At the r2SCAN meta-GGA level, Ru5Rh (space group C2/m) shows a N(E) within ~0.4 eV of E$_F$ of 0.856 states/eV per atom. According to DFT-LDA, Fe7Co5Ni2 (space group P4/mmm) has a N(E) within ~0.4 eV of E$_F$ of 1.232 states/eV per atom, a spin polarisation in the vicinity of the Fermi level of -72.38 % and a maximum local spin moment of 2.656 Bohr magnetons. At the r²SCAN+SOC level, Al$_5$Mg$_7$Sr (space group Cm) shows a N(E) within ~0.4 eV of E$_F$ of 0.368 states/eV per atom. According to rev-vdW-DF2, RuZr$_6$Te$_2$ (space group P31m) has a N(E) within ~0.4 eV of E$_F$ of 0.824 states/eV per atom.